Computed values

When tetragonal ZrTiCrN₃ in I4mm is calculated with GGA-PBEsol (remark: without LO-TO splitting), the maximum zone-center phonon frequency (no LO-TO splitting) is 684 cm-1.
We ran MACE-MPA-0 (machine-learned potential) on tetragonal TiHf₄C₅ in I4/m (remark: without LO-TO splitting) and found that its maximum zone-center phonon frequency (no LO-TO splitting) is 645 cm-1.
We ran PET-OMat-S (machine-learned potential) on tetragonal NiZrSi in P4/nmm (remark: without LO-TO splitting) and found that its maximum zone-center phonon frequency (no LO-TO splitting) is 364 cm-1.
When tetragonal SrRbCl₂Br in P4/mbm is calculated with GGA-PBEsol (remark: without LO-TO splitting), the maximum zone-center phonon frequency (no LO-TO splitting) is 234 cm-1.
We ran GGA-PBEsol on monoclinic CoMg₄ in C2/c (remark: without LO-TO splitting) and found that its maximum zone-center phonon frequency (no LO-TO splitting) is 282 cm-1.
We ran GGA-PBEsol on Al5P3AsSb in R3m (remark: without LO-TO splitting) and found that its maximum zone-center phonon frequency (no LO-TO splitting) is 447 cm-1.
When trigonal HgPo in P3₁21 is calculated with PET-MAD-S 1.6 (machine-learned potential) (remark: without LO-TO splitting), the maximum zone-center phonon frequency (no LO-TO splitting) is 150 cm-1.
We ran EAM (force field) on Ta2WCo9 in P-3m1 (remark: without LO-TO splitting) and found that its maximum zone-center phonon frequency (no LO-TO splitting) is 289 cm-1.
When tetragonal Y₅Te in P4/mmm is calculated with PET-OMat-S (machine-learned potential) (remark: without LO-TO splitting), the maximum zone-center phonon frequency (no LO-TO splitting) is 150 cm-1.
We ran GGA-PBEsol on rhombohedral Bi₂Mg₃ in R3̄c (remark: without LO-TO splitting) and found that its maximum zone-center phonon frequency (no LO-TO splitting) is 253 cm-1.
We ran PET-MAD-S 1.6 (machine-learned potential) on triclinic GaZn₃Sr₃ in P1̄ (remark: without LO-TO splitting) and found that its maximum zone-center phonon frequency (no LO-TO splitting) is 176 cm-1.
We ran PET-OMat-S (machine-learned potential) on orthorhombic MoTa₃Si₂ in Fmm2 (remark: without LO-TO splitting) and found that its maximum zone-center phonon frequency (no LO-TO splitting) is 422 cm-1.
We ran GGA-PBEsol on Ti3TaIn2 in P4/mmm (remark: without LO-TO splitting) and found that its maximum zone-center phonon frequency (no LO-TO splitting) is 246 cm-1.
When tetragonal Ru₂VNb in P4/mmm is calculated with PET-MAD-S 1.6 (machine-learned potential) (remark: without LO-TO splitting), the maximum zone-center phonon frequency (no LO-TO splitting) is 291 cm-1.
We ran PET-OMAD-S (machine-learned potential) on monoclinic VNbC in C2/m (remark: without LO-TO splitting) and found that its maximum zone-center phonon frequency (no LO-TO splitting) is 704 cm-1.
When hexagonal Rh₅Cr in P6̄2m is calculated with GGA-PBEsol (remark: without LO-TO splitting), the maximum zone-center phonon frequency (no LO-TO splitting) is 262 cm-1.
We ran PET-MAD-S 1.6 (machine-learned potential) on orthorhombic GaScY in Pnma (remark: without LO-TO splitting) and found that its maximum zone-center phonon frequency (no LO-TO splitting) is 230 cm-1.
When tetragonal CuPd₂Sc in I4/mmm is calculated with GGA-PBEsol (remark: without LO-TO splitting), the maximum zone-center phonon frequency (no LO-TO splitting) is 230 cm-1.
When SnHg3S4 in I-42m is calculated with GGA-PBEsol (remark: without LO-TO splitting), the maximum zone-center phonon frequency (no LO-TO splitting) is 266 cm-1.
We ran PET-OMAD-S (machine-learned potential) on hexagonal AlLa₆Sb₂ in P6̄2m (remark: without LO-TO splitting) and found that its maximum zone-center phonon frequency (no LO-TO splitting) is 259 cm-1.
We ran GGA-PBEsol on orthorhombic Zn₂Cd₂MgS₅ in Imm2 (remark: without LO-TO splitting) and found that its maximum zone-center phonon frequency (no LO-TO splitting) is 384 cm-1.
When Pt4Cu5 in I4/mmm is calculated with GGA-PBEsol (remark: without LO-TO splitting), the maximum zone-center phonon frequency (no LO-TO splitting) is 235 cm-1.
When monoclinic AgRbS₃ in C2/c is calculated with PET-OMat-S (machine-learned potential) (remark: without LO-TO splitting), the maximum zone-center phonon frequency (no LO-TO splitting) is 413 cm-1.
We ran rVV10 on monoclinic Sn₃ZrS₇Se in Pm (remark: without LO-TO splitting) and found that its maximum zone-center phonon frequency (no LO-TO splitting) is 314 cm-1.